First-principles data

crystal, case, functional, remark, result
(110) surface of diamond covered with hydrogen except at the reaction site, "reaction H(g) + NH2* → NH* + H2(g) (abstraction by a radical) at a surface C atom, H adsorbed on a neighbouring C atom, 1.07 nm² slab cell", HSE06-D3(BJ)//r²SCAN+rVV10 with a ωB97M-V cluster correction, r2SCAN+rVV10 missed its lab check on barriers, "activation barrier (from the adsorbed state) 0.25 eV; transition-state energy (relative to the separated reactants) 0.31 eV; reverse barrier (from the adsorbed products) 0.70 eV; overall barrier (largest rise from any state to a later one, desorption included) 0.31 eV"
bare A face of InP(111) reconstructed with 2×2 periodicity, "reaction Ga(CH3)3(g) → Ga(CH3)2* + CH3* (dissociative adsorption; Ga(CH3)2 goes to the P atom and CH3 to the In atom) at two bonded surface atoms (bare In and bare P), surface supercell of 1.80 nm²", rev-vdW-DF2//r²SCAN+rVV10, r2SCAN+rVV10 missed its lab check on barriers, activation barrier (from the adsorbed state) 0.21 eV; transition-state energy (relative to the separated reactants) -0.42 eV; reverse barrier 0.65 eV; overall barrier (largest rise from any state to a later one) 0.21 eV
β-Si₃N₄(0001) with NH₂ and NH coverages of 6.0 and 6.0 nm⁻², "etch step (*N)2Si(OH)2 + HF(g) → (*N)SiF(OH)2 + *NH (HF breaking the Si-N back bond; once the site has reacted with 1 H2O; the site also has a dative bond to *NH2), in-plane cell area of 1.50 nm²", HSE06-D3(BJ)//r²SCAN+rVV10 with a ωB97M-V cluster correction, r2SCAN+rVV10 missed its lab check on barriers; a higher saddle may lie on the way; a lower path may exist; includes the relief of any strain from the step before, activation barrier (from the adsorbed state) 1.37 eV; transition-state energy (relative to the separated reactants) 0.61 eV
α-cristobalite SiO2(101) with 4.9 F per nm², "etch step (*O)3SiF + H(g) → (*O)2SiF• + *OH (H• breaking the Si-O back bond, from the O side), 1.63 nm² cell", HSE06-D3(BJ)//r²SCAN+rVV10 with a ωB97M-V cluster correction, r2SCAN+rVV10 missed its lab check on barriers; a lower path may exist; semilocal DFT tends to lower or remove radicals' barriers, activation barrier (from the adsorbed state) 1.89 eV; transition-state energy (relative to the separated reactants) 1.90 eV; reverse barrier 0.68 eV; overall barrier (largest rise from any state to a later one) 1.90 eV
"(110) face of AlAs, otherwise bare", "reaction PH2* → PH* + H* (decomposition of an adsorbed fragment; the group's H moves to a surface Al atom that is two bonds from its site, and its P atom bonds to a surface As atom that is three or more bonds from its site) at two bonded surface atoms (Al-PH2 and As-H), simulation cell of area 1.36 nm²", r²SCAN+rVV10, this method missed its lab check on barriers; a lower path may exist, activation barrier 1.65 eV; reverse barrier 0.93 eV
Na₂Si₂O₅ in non-crystalline form, "reaction Si-O + HF → Si-F + H-O of one molecule with one Si-O bond, one representative site, d(Si–O) = 1.67 Å, ∠Si–O–Si = 128°, attacked Si bound to 4 O, leaving O to 2 Si", PBE0-D3(BJ) on r²SCAN+rVV10 geometries, "barely checked against measurements; a learned potential made the glass; other bonds change too; probably about 0.2 eV too low, to judge by coupled cluster on molecules; the search is unsure in glasses with a metal; the highest of 2 saddles; includes the molecule's move from another atom, where it may react more easily", activation barrier (from the molecule's lowest state beside the bond) 1.73 eV
amorphous HfF₄ (a-HfF₄), "ligand transfer F* + Zn(CH3)2 → CH3* + ZnF(CH3), which hands CH3 to a top Hf atom (originally bonded to 6 F), cell area 1.39 nm²", rev-vdW-DF2//r²SCAN+rVV10, r2SCAN+rVV10 missed its lab check on barriers; one site of one small amorphous model, "activation barrier (from the start of the path) 0.10 eV; transition-state energy (relative to the separated reactants) -0.24 eV; reverse barrier (from the adsorbed state) 0.11 eV; overall barrier (largest rise from any state to a later one, desorption included) 1.48 eV"
"hydroxylated α-Al₂O₃(0001), with 5.1 terminal OH and 5.1 bridging OH per nm²", "reaction O-H* + MgCp2 → O-Mg(C5H5)* + CpH (first ligand exchange), simulation cell of area 1.37 nm²", RPBE//r²SCAN+rVV10, r2SCAN+rVV10 missed its lab check on barriers; other bonds change too, activation barrier (largest rise from a minimum to a saddle) 1.09 eV; transition-state energy (relative to the separated reactants) 1.45 eV; reverse barrier (from the adsorbed products) 1.03 eV
clean GaN(101̄0) with one Sc atom substituted at the nearest same-type surface site not bonded to the reaction site, "reaction Ga(CH3)3(g) → Ga(CH3)2* + CH3* (dissociative adsorption; Ga(CH3)2 goes to the N atom and CH3 to the Ga atom) at two bonded surface atoms (bare Ga and bare N), surface supercell of 1.32 nm²", RPBE//r²SCAN+rVV10, r2SCAN+rVV10 missed its lab check on barriers, activation barrier (from the adsorbed state) 0.05 eV; transition-state energy (relative to the separated reactants) -0.52 eV; reverse barrier 0.63 eV
"hydroxylated β-Ga₂O₃ substrate, (010) face, OH site density 5.8 nm^-2 (terminal) and 5.8 nm^-2 (bridging)", "reaction OH* + AcOH → OAc* + H2O (surface group's replacement), surface supercell of 1.37 nm²", ωB97M-V//r²SCAN+rVV10, not checked against measurements, "activation barrier (from the adsorbed state) 0.02 eV; transition-state energy (relative to the separated reactants) -1.27 eV; reverse barrier (from the adsorbed products) 0.01 eV; overall barrier (largest rise from any state to a later one, desorption included) 0.60 eV"
CdF₂(111) slab, "ligand transfer F* + AlCl(CH3)2 → Cl* + AlF(CH3)2, which hands Cl to a top Cd atom (originally bonded to 7 F), cell area 1.50 nm²", r²SCAN+rVV10, this method missed its lab check on barriers; no saddle was found, activation barrier (from the adsorbed state) 1.07 eV
Cl-covered Ge(001)-2×1, "reaction Sn (second layer) + Ge (top layer) → Sn (top layer) + Ge (second layer) (direct exchange between the top two layers; the two bonded atoms swap places directly, with no adatom or vacancy to help), surface supercell of 2.56 nm²", rev-vdW-DF2//r²SCAN+rVV10, not checked against measurements; a structure isn't fully relaxed, activation barrier 1.48 eV; reverse barrier (largest rise from a minimum to a saddle) 1.72 eV
clean InAs(001)-(2×4)β2, "reaction PH2C(CH3)3(g) → PHC(CH3)3* + H* (dissociative adsorption; PHC(CH3)3 goes to the In atom and H to the As atom) at a threefold atom at the trench's edge and the dimer atom that it bears (bare In and bare As), surface supercell of 2.96 nm²", RPBE//r²SCAN+rVV10, r2SCAN+rVV10 missed its lab check on barriers, activation barrier (from the adsorbed state) 1.12 eV; transition-state energy (relative to the separated reactants) 0.93 eV; reverse barrier 0.56 eV
bare Ge(100) showing the p(2×2) buckled-dimer structure, "reaction H2O → OH* + H* (dissociative adsorption), surface supercell of 1.28 nm²", r²SCAN+rVV10, this method missed its lab check on barriers, activation barrier (from the adsorbed state) 0.76 eV; transition-state energy (relative to the separated reactants) 0.11 eV; reverse barrier 1.19 eV
Ni(111) with 1.2×10¹⁴ cm⁻² Br adsorbed on the terrace, "etch step *Ni + *Br → NiBr(g) (the Ni is an adatom, and takes Br from the terrace), cell area 0.83 nm²", r²SCAN+rVV10, not checked against measurements, activation barrier 0.20 eV; reverse barrier (from the adsorbed products) 0.20 eV
"ZrF₄ (β polymorph), (1̄11) surface", "ligand transfer F* + BBr3 → Br* + BFBr2, which hands Br to a top Zr atom (originally bonded to 6 F), cell area 1.80 nm²", RPBE//r²SCAN+rVV10, r2SCAN+rVV10 missed its lab check on barriers, "activation barrier (from the adsorbed state) 0.36 eV; transition-state energy (relative to the separated reactants) 0.79 eV; reverse barrier (from the adsorbed products) 0.72 eV; overall barrier (largest rise from any state to a later one, desorption included) 0.79 eV"
bare 4H-SiC(112̄0), "etch step CCl4(g) → CCl3 (on 1 Si) + Cl (on 1 Si), where the CCl3 is held only through its Cl, with no bond from its C to the surface (CCl4 breaking its C-Cl bond), cell area 1.07 nm²", rev-vdW-DF2//r²SCAN+rVV10, not checked against measurements, activation barrier (from the adsorbed state) 0.00 eV; transition-state energy (relative to the separated reactants) -0.83 eV; overall barrier (largest rise from any state to a later one) 0.00 eV
"m-HfO₂(1̄11) surface with mixed hydroxylation, 2.3 bridging and 2.3 terminal OH per nm²", "reaction O-H* + Cu(dmap)2 → O-Cu(dmap)* + Hdmap (first ligand exchange; dmap = 1-dimethylamino-2-propoxo), surface supercell of 1.31 nm²", HSE06-D3(BJ)//r²SCAN+rVV10, r2SCAN+rVV10 missed its lab check on barriers, activation barrier (from the adsorbed state) 0.21 eV; transition-state energy (relative to the separated reactants) -2.12 eV; reverse barrier (from the adsorbed products) 0.67 eV
(001)-oriented GaAs with a clean c(4×4)α surface, "reaction PH2C(CH3)3(g) → PHC(CH3)3* + H* (dissociative adsorption; PHC(CH3)3 goes to the Ga atom and H to the As atom) at the two atoms of one dimer (bare Ga and bare As), middle dimer in its block, cell area 1.28 nm²", HSE06-D3(BJ)//r²SCAN+rVV10, r2SCAN+rVV10 missed its lab check on barriers, activation barrier (from the adsorbed state) 1.58 eV; transition-state energy (relative to the separated reactants) 0.05 eV; reverse barrier 0.92 eV
"TiN(111), with a full layer of NH in the places of the next N", "reaction N-H* + TiF4 → N-TiF3* + HF (first ligand exchange), surface supercell of 0.93 nm²", RPBE//r²SCAN+rVV10, r2SCAN+rVV10 missed its lab check on barriers; a higher saddle may lie on the way; the saddle covers only a later part of the step, "activation barrier (from the start of the path) 0.49 eV; transition-state energy (relative to the separated reactants) 0.58 eV; overall barrier (largest rise from any state to a later one, desorption included) 0.58 eV"
Ta(110) with 0.8×10¹⁴ cm⁻² F adsorbed on the terrace, "etch step *TaOF + *F → TaOF2(g) (the Ta is an adatom, and takes F from the terrace), cell area 1.23 nm²", r²SCAN+rVV10, not checked against measurements; a higher saddle may lie on the way, activation barrier 0.68 eV
ScF₃(100) at its fivefold site, "ligand transfer F* + HI → I* + HF, which hands I to a top Sc atom (originally bonded to 5 F), cell area 1.62 nm²", RPBE//r²SCAN+rVV10, r2SCAN+rVV10 missed its lab check on barriers; a barrierless path may exist; a higher saddle may lie on the way; the saddle covers only a later part of the step; the saddle may be that of another motion, activation barrier (from the start of the path) 0.69 eV; transition-state energy (relative to the separated reactants) 0.51 eV
(101̄4) CoCl₂ with one additional CoCl₂ unit, "ligand transfer Cl* + Al(CH3)3 → CH3* + AlCl(CH3)2, which hands CH3 to the added Co atom (originally bonded to 4 Cl), cell area 1.49 nm²", HSE06-D3(BJ)//r²SCAN+rVV10, r2SCAN+rVV10 missed its lab check on barriers; a higher saddle may lie on the way; a lower path may exist; the products lie above the transition state; the saddle covers only part of the step, "activation barrier (from the adsorbed state) 0.20 eV; transition-state energy (relative to the separated reactants) -0.94 eV; overall barrier (largest rise from any state to a later one, desorption included) 1.63 eV"
"OH/H-terminated Si₀.₅Ge₀.₅(100) (OH on Si and H on Ge in each dimer, alternating sides of the row)", "etch step (*GeH)(*Si)2Si(OH) + HBr(g) → (*GeH)(*Si)2SiBr + H2O(g) (HBr replacing OH), scission of the 1.66 Å bond at the Si center initially coordinated by one O (1.66 Å), two Si (2.35, 2.36 Å) and one Ge (2.47 Å), 1.22 nm² cell", rev-vdW-DF2//r²SCAN+rVV10, r2SCAN+rVV10 missed its lab check on barriers; one random arrangement of the alloy, activation barrier (from the adsorbed state) 0.55 eV; transition-state energy (relative to the separated reactants) 0.10 eV; reverse barrier (from the adsorbed products) 0.82 eV